Calculated properties

Task: estimate the r²SCAN+rVV10 result for a surface Rh atom (bonded to 9 Rh, and to Ti of the adsorbate; level with the adsorbate-free surface's top heavy atom; one of 2 alike) beside the adsorbed product of the step TiCl3* → TiCl2* + Cl* (earlier: TiCl4 dissociates at its bond to Cl) on adsorbate-free Rh (111) facet (at a coverage of 1.01/nm²) (remark: the product may have lower forms).
Answer: shortest bond length Rh-Rh 2.63 Å, longest bond length Rh-Rh 2.79 Å and bond length Rh-Ti (to the adsorbate) 2.28 Å